Calculated properties

## AlSnTe₃ (space group P3̄1m, no. 162), biaxially strained by -1% in the (0001) plane
DFT-r2SCAN results
calculated smallest valence-to-conduction band gap at the same k-point: 1.120 eV

## rutile GeO₂, under +3% shear between [001] and [100]
DD-r2SCANH results
calculated smallest valence-to-conduction band gap at the same k-point: 4.688 eV
experiment: unstrained GeO2 (rutile, P42/mnm): band gap 4.6 eV

## In₄BP₄As (space group I4̄m2, no. 119), at 1 GPa
DFT-r2SCAN results
calculated smallest valence-to-conduction band gap at the same k-point: 0.284 eV

## InAl₂P₃ (space group Imm2, no. 44), biaxially strained by +1.2% in the (001) plane
DFT-PBEsol results
calculated smallest valence-to-conduction band gap at the same k-point: 1.573 eV